crystalline silicon (Fd-3m) with 7.7×10²⁰ cm⁻³ of beryllium impurities occupying 1.56% of the lattice sites, neutral dopants in a periodic supercell, undoped r2SCAN lattice parameters, without SOC | r2SCAN (remark: the same calculation in HSE06 missed its lab check) | calculated band-gap change ΔEg for jellium hole doping of the pure host to the same carrier concentration 0.032 eV | m*_opt (undoped host + jellium, same hole concentration) 0.395 m0 | unscreened ħω_p (undoped host, same hole concentration in jellium) 2.32 eV
beryllium-doped BAs (F-43m) with a dopant concentration of 5.7×10²⁰ atoms/cm³ (1.56% of the boron replaced), neutral dopants in a periodic supercell, undoped r2SCAN lattice parameters, without SOC | HSE06 on r2SCAN geometries (remark: this method missed its lab check) | calculated band-gap change ΔEg for jellium hole doping of the pure host to the same carrier concentration -0.012 eV | m*_opt (undoped host + jellium, same hole concentration) 0.331 m0 | unscreened ħω_p (undoped host, same hole concentration in jellium) 1.54 eV
BAs (F-43m) with Se on 3.12% of the As sites (1.1×10²¹ cm⁻³), periodic array of neutral dopants, at the undoped r2SCAN lattice, no spin-orbit coupling | r2SCAN (remark: the same calculation in HSE06 missed its lab check) | calculated shift in band-gap energy when the undoped host is given as many electrons, balanced by a uniform positive background charge -0.010 eV | m*e,opt of the undoped host at matched carrier density with jellium compensation 0.372 m0 | bare plasma energy of the jellium-doped host at the same electron density 2.06 eV
W-doped InGaZnO4 (R3m, 4% of Ga sites, 4.9×10²⁰ cm⁻³), Ga and Zn in separate layers, periodic neutral dopants, undoped r2SCAN lattice, site symmetry 3m, no SOC | TASK on r2SCAN geometries (remark: the same calculation in HSE06 missed its lab check; another form is close in energy, and other methods may prefer it) | calculated shift in band-gap energy when the undoped host is given as many electrons, balanced by a uniform positive background charge -0.011 eV | optical bandgap increase of the undoped host with as many excess electrons in a homogeneous neutralizing background 0.714 eV | m*e,opt of the undoped host at matched carrier density with jellium compensation 0.367 m0 | bare plasma energy of the jellium-doped host at the same electron density 1.36 eV
2H-MoTe2 (space group P63/mmc) with Sb replacing 2.08% of the Te atoms (5.4×10²⁰ cm⁻³), bulk layered host at its undoped r2SCAN+rVV10 lattice constants, regularly spaced neutral dopants, without spin-orbit effects | r2SCAN on r2SCAN+rVV10 geometries (remark: the same calculation in HSE06 missed its lab check) | calculated band-gap change ΔEg for jellium hole doping of the pure host to the same carrier concentration 0.005 eV
InAlP2 (P-4m2) with Zn on 12.5% of the In sites (1.4×10²¹ cm⁻³), ordered alloy, periodic array of neutral dopants, at the undoped r2SCAN lattice, no spin-orbit coupling | HSE06 on r2SCAN geometries (remark: this method missed its lab check) | calculated band-gap change ΔEg for jellium hole doping of the pure host to the same carrier concentration 0.011 eV | m*_opt (undoped host + jellium, same hole concentration) 0.664 m0 | unscreened ħω_p (undoped host, same hole concentration in jellium) 1.68 eV
Zn2SnO4 (P4122) with In on 6.25% of the Zn sites (1.5×10²¹ cm⁻³), periodic array of neutral dopants, site beside 6 O, at the undoped r2SCAN lattice, site symmetry 2, no spin-orbit coupling | r2SCAN (remark: the same calculation in HSE06 missed its lab check; another form is close in energy, and other methods may prefer it) | calculated shift in band-gap energy when the undoped host is given as many electrons, balanced by a uniform positive background charge -0.021 eV | optical bandgap increase of the undoped host with as many excess electrons in a homogeneous neutralizing background 1.362 eV | m*e,opt of the undoped host at matched carrier density with jellium compensation 0.469 m0 | bare plasma energy of the jellium-doped host at the same electron density 2.13 eV
La-doped InGaZnO4 (R3m, 6.25% of Zn sites, 7.7×10²⁰ cm⁻³), Ga and Zn on separate crystal planes, periodically arranged neutral dopants, cell fixed to the undoped r2SCAN one, spin-orbit interaction omitted | LAK on r2SCAN geometries (remark: the same calculation in HSE06 missed its lab check) | calculated shift in band-gap energy when the undoped host is given as many electrons, balanced by a uniform positive background charge 0.010 eV | optical bandgap increase of the undoped host with as many excess electrons in a homogeneous neutralizing background 0.990 eV | m*e,opt of the undoped host at matched carrier density with jellium compensation 0.393 m0 | bare plasma energy of the jellium-doped host at the same electron density 1.64 eV
2H-WSe2 (space group P63/mmc) with P replacing 1% of the Se atoms (3.2×10²⁰ cm⁻³), bulk layered host at its undoped r2SCAN+rVV10 lattice constants, regularly spaced neutral dopants, without spin-orbit effects | r2SCAN on r2SCAN+rVV10 geometries (remark: the same calculation in HSE06 missed its lab check) | calculated band-gap change ΔEg for jellium hole doping of the pure host to the same carrier concentration 0.005 eV
MgZnO2 in space group Pmc2₁ with 3.12% Si substitution on the Mg sublattice, 6.6×10²⁰ cm⁻³, ordered alloy, neutral dopants in a periodic supercell, undoped r2SCAN lattice parameters, without SOC | LAK on r2SCAN geometries (remark: the same calculation in HSE06 missed its lab check) | calculated shift in band-gap energy when the undoped host is given as many electrons, balanced by a uniform positive background charge -0.011 eV | optical bandgap increase of the undoped host with as many excess electrons in a homogeneous neutralizing background 1.085 eV | m*e,opt of the undoped host at matched carrier density with jellium compensation 0.504 m0 | bare plasma energy of the jellium-doped host at the same electron density 1.90 eV
MgZnO2 in space group Pmc2₁ doped to 1.3×10²¹ cm⁻³ with Si on the Zn sublattice (6.25% of sites), ordered alloy, neutral dopants in a periodic supercell, undoped r2SCAN lattice parameters, without SOC | r2SCAN (remark: the same calculation in HSE06 missed its lab check) | calculated shift in band-gap energy when the undoped host is given as many electrons, balanced by a uniform positive background charge -0.061 eV | optical bandgap increase of the undoped host with as many excess electrons in a homogeneous neutralizing background 1.540 eV | m*e,opt of the undoped host at matched carrier density with jellium compensation 0.599 m0 | bare plasma energy of the jellium-doped host at the same electron density 2.47 eV
mercury-doped GaSb (F-43m) with a dopant concentration of 5.5×10²⁰ atoms/cm³ (3.12% of the gallium replaced), periodic dopant array, charge state q = 0, cell fixed to the undoped r2SCAN+rVV10 lattice, no SOC | LAK on r2SCAN geometries (remark: the same calculation in HSE06 missed its lab check) | calculated band-gap change ΔEg for jellium hole doping of the pure host to the same carrier concentration -0.005 eV | blue shift of the absorption edge of the undoped host at the same hole concentration in jellium 0.466 eV | m*_opt (undoped host + jellium, same hole concentration) 0.326 m0 | unscreened ħω_p (undoped host, same hole concentration in jellium) 1.52 eV
Ga-doped wurtzite CdSe (P6₃mc) with Ga on 2.78% of the Cd sites (4.9×10²⁰ cm⁻³), periodic dopant array, charge state q = 0, cell fixed to the undoped r2SCAN+rVV10 lattice, no SOC | LAK on r2SCAN geometries (remark: the same calculation in HSE06 missed its lab check) | calculated shift in band-gap energy when the undoped host is given as many electrons, balanced by a uniform positive background charge -0.003 eV | optical bandgap increase of the undoped host with as many excess electrons in a homogeneous neutralizing background 1.158 eV | m*e,opt of the undoped host at matched carrier density with jellium compensation 0.337 m0 | bare plasma energy of the jellium-doped host at the same electron density 1.41 eV
BAs (F-43m) with C on 6.25% of the B sites (2.3×10²¹ cm⁻³), periodic array of neutral dopants, at the undoped r2SCAN lattice, no spin-orbit coupling | LAK on r2SCAN geometries (remark: the same calculation in HSE06 missed its lab check) | calculated shift in band-gap energy when the undoped host is given as many electrons, balanced by a uniform positive background charge -0.019 eV | m*e,opt of the undoped host at matched carrier density with jellium compensation 0.419 m0 | bare plasma energy of the jellium-doped host at the same electron density 2.74 eV
wurtzite CdSe (P6₃mc) containing 1.1×10²¹ cm⁻³ of Br on the Se site (6.25% substitution), periodic dopant array, charge state q = 0, cell fixed to the undoped r2SCAN+rVV10 lattice, no SOC | HSE06 on r2SCAN geometries (remark: this method missed its lab check) | calculated shift in band-gap energy when the undoped host is given as many electrons, balanced by a uniform positive background charge -0.128 eV | optical bandgap increase of the undoped host with as many excess electrons in a homogeneous neutralizing background 1.534 eV | m*e,opt of the undoped host at matched carrier density with jellium compensation 0.433 m0 | bare plasma energy of the jellium-doped host at the same electron density 1.87 eV
GaAlAs2:Cd (P-4m2, 12.5% of Al sites, [Cd] = 1.4×10²¹ cm⁻³), ordered alloy, neutral dopants in a periodic supercell, undoped r2SCAN lattice parameters, without SOC | HSE06 on r2SCAN geometries (remark: this method missed its lab check) | calculated band-gap change ΔEg for jellium hole doping of the pure host to the same carrier concentration -0.009 eV | blue shift of the absorption edge of the undoped host at the same hole concentration in jellium 0.376 eV | m*_opt (undoped host + jellium, same hole concentration) 0.494 m0 | unscreened ħω_p (undoped host, same hole concentration in jellium) 1.95 eV
hexagonal ZnO (P63mc) with Bi substituting for 2.78% of the Zn atoms (1.2×10²¹ cm⁻³), neutral dopants in a periodic supercell, undoped r2SCAN lattice parameters, without SOC | LAK on r2SCAN geometries (remark: the same calculation in HSE06 missed its lab check) | calculated shift in band-gap energy when the undoped host is given as many electrons, balanced by a uniform positive background charge -0.009 eV | optical bandgap increase of the undoped host with as many excess electrons in a homogeneous neutralizing background 1.313 eV | m*e,opt of the undoped host at matched carrier density with jellium compensation 0.469 m0 | bare plasma energy of the jellium-doped host at the same electron density 1.86 eV
2H-WSe2 (space group P63/mmc) with Cl replacing 1.56% of the Se atoms (5.0×10²⁰ cm⁻³), bulk layered host at its undoped r2SCAN+rVV10 lattice constants, regularly spaced neutral dopants, without spin-orbit effects | LAK on r2SCAN+rVV10 geometries (remark: the same calculation in HSE06 missed its lab check) | calculated shift in band-gap energy when the undoped host is given as many electrons, balanced by a uniform positive background charge 0.001 eV | m*e,opt of the undoped host at matched carrier density with jellium compensation 0.556 m0 | bare plasma energy of the jellium-doped host at the same electron density 1.12 eV
MgZnO2 in space group Pmc2₁ doped to 2.6×10²¹ cm⁻³ with Ga on the Zn sublattice (12.5% of sites), ordered alloy, neutral dopants in a periodic supercell, undoped r2SCAN lattice parameters, without SOC | TASK on r2SCAN geometries (remark: the same calculation in HSE06 missed its lab check) | calculated shift in band-gap energy when the undoped host is given as many electrons, balanced by a uniform positive background charge -0.184 eV | optical bandgap increase of the undoped host with as many excess electrons in a homogeneous neutralizing background 1.350 eV | m*e,opt of the undoped host at matched carrier density with jellium compensation 0.593 m0 | bare plasma energy of the jellium-doped host at the same electron density 2.48 eV
magnesium-doped SiGe (F-43m) with a dopant concentration of 7.3×10²⁰ atoms/cm³ (3.12% of the silicon replaced), ordered alloy, neutral dopants in a periodic supercell, undoped r2SCAN lattice parameters, without SOC | TASK on r2SCAN geometries (remark: the same calculation in HSE06 missed its lab check) | calculated band-gap change ΔEg for jellium hole doping of the pure host to the same carrier concentration 0.035 eV | m*_opt (undoped host + jellium, same hole concentration) 0.323 m0 | unscreened ħω_p (undoped host, same hole concentration in jellium) 2.50 eV
CdTe (F-43m) with Al on 6.25% of the Cd sites (9.0×10²⁰ cm⁻³), periodic array of neutral dopants, at the undoped r2SCAN+rVV10 lattice, no spin-orbit coupling | r2SCAN (remark: the same calculation in HSE06 missed its lab check) | calculated shift in band-gap energy when the undoped host is given as many electrons, balanced by a uniform positive background charge -0.020 eV
InGaZnO4 (R3m) with Hf on 4% of the Zn sites (4.9×10²⁰ cm⁻³), crystal with Ga and Zn in separate layers, periodic array of neutral dopants, at the undoped r2SCAN lattice, no spin-orbit coupling | TASK on r2SCAN geometries (remark: the same calculation in HSE06 missed its lab check) | calculated shift in band-gap energy when the undoped host is given as many electrons, balanced by a uniform positive background charge -0.027 eV | optical bandgap increase of the undoped host with as many excess electrons in a homogeneous neutralizing background 1.041 eV | m*e,opt of the undoped host at matched carrier density with jellium compensation 0.417 m0 | bare plasma energy of the jellium-doped host at the same electron density 1.80 eV
SiGe (F-43m) at 6.25% Be occupancy of the Ge site (1.5×10²¹ Be atoms per cm³), ordered alloy, neutral dopants in a periodic supercell, undoped r2SCAN lattice parameters, without SOC | r2SCAN (remark: the same calculation in HSE06 missed its lab check) | calculated band-gap change ΔEg for jellium hole doping of the pure host to the same carrier concentration 0.064 eV | m*_opt (undoped host + jellium, same hole concentration) 0.394 m0 | unscreened ħω_p (undoped host, same hole concentration in jellium) 3.20 eV
MgZnO2 in space group Pmc2₁ doped to 2.6×10²¹ cm⁻³ with Ce on the Mg sublattice (12.5% of sites), ordered alloy, neutral dopants in a periodic supercell, undoped r2SCAN lattice parameters, without SOC | r2SCAN (remark: the same calculation in HSE06 missed its lab check) | calculated shift in band-gap energy when the undoped host is given as many electrons, balanced by a uniform positive background charge -0.062 eV | optical bandgap increase of the undoped host with as many excess electrons in a homogeneous neutralizing background 1.539 eV | m*e,opt of the undoped host at matched carrier density with jellium compensation 0.599 m0 | bare plasma energy of the jellium-doped host at the same electron density 2.47 eV
HfS2 (P-3m1) with 1.04% of the S sites occupied by Br (3.1×10²⁰ cm⁻³), bulk layered host at its undoped r2SCAN+rVV10 lattice constants, regularly spaced neutral dopants, without spin-orbit effects | LAK on r2SCAN+rVV10 geometries (remark: the same calculation in HSE06 missed its lab check) | calculated shift in band-gap energy when the undoped host is given as many electrons, balanced by a uniform positive background charge 0.006 eV | m*e,opt of the undoped host at matched carrier density with jellium compensation 0.700 m0 | bare plasma energy of the jellium-doped host at the same electron density 0.782 eV
Ia-3 phase of In2O3 with hydrogen incorporated at 1.04% of its oxygen sites (4.8×10²⁰ dopants per cm³), neutral dopants in a periodic supercell, undoped r2SCAN lattice parameters, without SOC | LAK on r2SCAN geometries (remark: the same calculation in HSE06 missed its lab check) | calculated shift in band-gap energy when the undoped host is given as many electrons, balanced by a uniform positive background charge -0.002 eV | optical bandgap increase of the undoped host with as many excess electrons in a homogeneous neutralizing background 0.820 eV | m*e,opt of the undoped host at matched carrier density with jellium compensation 0.334 m0 | bare plasma energy of the jellium-doped host at the same electron density 1.40 eV
magnesium-doped BAs (F-43m) with a dopant concentration of 5.7×10²⁰ atoms/cm³ (1.56% of the boron replaced), neutral dopants in a periodic supercell, undoped r2SCAN lattice parameters, without SOC | TASK on r2SCAN geometries (remark: the same calculation in HSE06 missed its lab check) | calculated band-gap change ΔEg for jellium hole doping of the pure host to the same carrier concentration 0.010 eV | m*_opt (undoped host + jellium, same hole concentration) 0.292 m0 | unscreened ħω_p (undoped host, same hole concentration in jellium) 1.64 eV
cubic SrTiO3 (Pm-3m) with a 6.25% Y fraction on the Sr sublattice (1.0×10²¹ cm⁻³), neutral dopants in a periodic supercell, undoped r2SCAN lattice parameters, without SOC | TASK on r2SCAN geometries (remark: the same calculation in HSE06 missed its lab check; forms that distort the whole host were lower) | calculated shift in band-gap energy when the undoped host is given as many electrons, balanced by a uniform positive background charge 0.101 eV | m*e,opt of the undoped host at matched carrier density with jellium compensation 0.763 m0 | bare plasma energy of the jellium-doped host at the same electron density 1.38 eV
hexagonal ZnO (P63mc) with Ti substituting for 6.25% of the Zn atoms (2.6×10²¹ cm⁻³), dopants neutral and periodically arranged, cell fixed at undoped r2SCAN, Wyckoff site symmetry m, no SOC | r2SCAN (remark: the same calculation in HSE06 missed its lab check; another form is close in energy, and other methods may prefer it) | calculated shift in band-gap energy when the undoped host is given as many electrons, balanced by a uniform positive background charge -0.057 eV | optical bandgap increase of the undoped host with as many excess electrons in a homogeneous neutralizing background 1.958 eV | m*e,opt of the undoped host at matched carrier density with jellium compensation 0.583 m0 | bare plasma energy of the jellium-doped host at the same electron density 2.50 eV
diamond:B (Fd-3m host, 0.781% B occupancy of the C sites, 1.4×10²¹ dopants per cm³), neutral dopants in a periodic supercell, undoped r2SCAN lattice parameters, without SOC | TASK on r2SCAN geometries (remark: the same calculation in HSE06 missed its lab check) | calculated band-gap change ΔEg for jellium hole doping of the pure host to the same carrier concentration 0.013 eV | m*_opt (undoped host + jellium, same hole concentration) 0.443 m0 | unscreened ħω_p (undoped host, same hole concentration in jellium) 2.08 eV
2H-MoTe2 (P63/mmc) with Ta on 2% of the Mo sites (2.6×10²⁰ cm⁻³), bulk layered crystal, periodic array of neutral dopants, at the undoped r2SCAN+rVV10 lattice, no spin-orbit coupling | LAK on r2SCAN+rVV10 geometries (remark: the same calculation in HSE06 missed its lab check) | calculated band-gap change ΔEg for jellium hole doping of the pure host to the same carrier concentration 0.000 eV
ZnTe (F-43m) with Al on 3.12% of the Zn sites (5.6×10²⁰ cm⁻³), periodic array of neutral dopants, at the undoped r2SCAN+rVV10 lattice, no spin-orbit coupling | TASK on r2SCAN geometries (remark: the same calculation in HSE06 missed its lab check) | calculated shift in band-gap energy when the undoped host is given as many electrons, balanced by a uniform positive background charge -0.024 eV